Calculated properties

Q: What does r2SCAN give for LaNi2Al in Pmmn?
A: The ε_2^inter(3 eV) is 12 and the ε_2^inter(5 eV) is 6.5.

Q: What does r²SCAN+rVV10 give for monoclinic InSbTe₃ in P2₁/m?
A: The ε_2^inter(3 eV) is 29 and the ε_2^inter(5 eV) is 5.0.

Task: estimate the r²SCAN+rVV10 result for monoclinic Au₂Sb₂Sr₃ in C2/m.
Answer: ε_2^inter(3 eV) 7.5 and ε_2^inter(5 eV) 6.1

Task: estimate the r2SCAN result for orthorhombic Pd₃RhSb₂ in Ibam.
Answer: ε_2^inter(3 eV) 11 and ε_2^inter(5 eV) 6.7

Q: What does r2SCAN give for PdCu3Zn4 in I4/mmm?
A: The ε_2^inter(3 eV) is 8.7 and the ε_2^inter(5 eV) is 6.2.

Q: What does r²SCAN+rVV10 give for monoclinic AsGeLa₄S₂ in P2/m?
A: The ε_2^inter(3 eV) is 7.5 and the ε_2^inter(5 eV) is 6.9.

Q: What does r2SCAN give for monoclinic AgAl₂Au₆ in C2/m?
A: The ε_2^inter(3 eV) is 5.7 and the ε_2^inter(5 eV) is 4.4.

Task: estimate the r2SCAN result for cubic NbRuZn₄ in F4̄3m.
Answer: ε_2^inter(3 eV) 27 and ε_2^inter(5 eV) 6.4